DFT results

compound & system & functional & remark & result \\
\hline
freestanding anatase-phase (I41/amd) TiO$_{2}$ nanosheet with (101) faces and 6 cation layers & Zn-doped on Ti sites in a 2×1 cell, 1 Zn and 1 O vacancy per 39 Å² cell, bare, dopants in the middle layers & one-shot HSE06 on r²SCAN+rVV10 orbitals and geometries & not checked against measurements; one-shot gaps come out too wide in this compound; the k-mesh can miss a band edge & electron affinity χ on the side with the higher vacuum level 4.13 eV; electron affinity (E$_{vac}$ − E$_{C}$), lower-E$_{vac}$ surface 4.04 eV; computed electronic band gap (counting any surface states) 4.30 eV \\
a free-standing (112) film of 8 cation layers cut from tetragonal (P42/nmc) Hf0.5Zr0.5O2 & indexed on a 3.6 × 3.6 × 5.2 Å cell, Hf and Zr in alternate planes, at -1.5% biaxial strain, bare & r²SCAN+rVV10 & not checked against measurements; the k-mesh can miss a band edge & average bulk-based EA of the two surfaces 2.48 eV \\
unsupported 8-cation-layer HfO$_{2}$ (-101) slab cleaved from the monoclinic P21/c phase & after adsorption of 4 H$_{2}$O per 35 Å² on each of the two surfaces & r²SCAN+rVV10 & not checked against measurements; some molecules are loosely bound and turn easily; sensitive to the arrangement of H; the k-mesh can miss a band edge & average bulk-based EA of the two surfaces 2.39 eV \\
free-standing rutile (P42/mnm) TiO$_{2}$(110) slab with 6 cation layers & unpassivated slab, 2×1 in-plane supercell, 2 Sm in place of Ti and 1 missing O per 38 Å², dopants in the second cation plane & one-shot HSE06 on r²SCAN+rVV10 orbitals and geometries & not checked against measurements; one-shot gaps come out too wide in this compound; the k-mesh can miss a band edge; 4f levels left out & E$_{vac}$ − E$_{CBM}$ at the surface near the dopants 4.64 eV; electron affinity of the far surface 4.36 eV; computed electronic band gap (counting any surface states) 4.03 eV \\